Calculated properties

At the PET-OMat-S (machine-learned potential) level, cubic Be$_3$MgSe$_4$ in P$\bar{4}$3m, cubic (biaxially strained by +3% in the (001) plane) shows an atomic volume of 20.2 A^3/atom.